First-principles data

formula, symmetry, case, theory, result
KNiMnSbO6, P6_322, -, r²SCAN+U, V/N 14.7 A^3/atom
ScMgAu2, Fm-3m, -, DFT-r2SCAN, bulk modulus 106 GPa
Si2O3Se, Ima2, -, DFT-r2SCAN, computed direct band gap 4.52 eV
Hf7C6O2, P-3m1, (0001) surface, DFT-r2SCAN, vacuum work function 5.21 eV
Ti7Ta2O7N2, Amm2, (010) surface, DFT-r2SCAN, vacuum work function 3.90 eV
ScNiAl, P-62m, -, "r²SCAN, from the Fermi surface", average plasma frequency 4.35 eV
(010)-oriented Pb2HfS4 surface, Pbam, -, r²SCAN+rVV10, surface energy per unit area 0.36 J m⁻²
Sr3Ni3GeP2, Cmc2_1, -, DFT-r2SCAN, G 36 GPa; Young's modulus 93 GPa
Bi2CdO4, R-3m, -, r²SCAN+rVV10, density 7.92 g/cc; decomposition energy (negative if stable) 168 meV atom⁻¹; cohesive energy per atom 3.71 eV per atom
Zn4Be3H4Te5, C2, -, r²SCAN+rVV10, V/N 19.7 A^3/atom
AlNbO3, P-6m2, -, DFT-r2SCAN, computed bandgap energy 1.69 eV
PbSc2O4, Pnma, -, DFT-r2SCAN, bulk modulus 151 GPa